Simulation summary

1. BaTcO3 (Pm-3m), double counting: following, bands: r2scan, kelvin: 600: r2SCAN+DMFT at 600 K, paramagnetic long-lived local magnetic moment (DMFT) 2.49 μ_B, instantaneous on-site magnetic moment m_inst (DMFT) 2.74 μ_B
2. cubic ruthenium chromium silicide (Ru2CrSi) (Fm-3m), double counting: fixed, bands: r2scan, kelvin: 600: r2SCAN+DMFT at 600 K with a fixed double counting, paramagnetic long-lived local magnetic moment (DMFT) 2.29 μ_B, instantaneous on-site magnetic moment m_inst (DMFT) 2.75 μ_B